Computed values

InGaZnO4 in the amorphous state, O atom (bonded to 2 Ga and 1 Zn; 3.84 Å from the defect) at an O vacancy (charge 0; the missing O was bonded to 1 Ga and 2 Zn; nearest metals Zn at 1.6 Å, Ga at 1.7 Å, Zn at 1.8 Å, Zn at 2.7 Å and Zn at 3.3 Å) | LAK on r2SCAN geometries (remark: such values missed their lab check; a learned potential made the glass) | ¹⁷O quadrupole coupling C_Q (eQV_zz/h) 4.82 MHz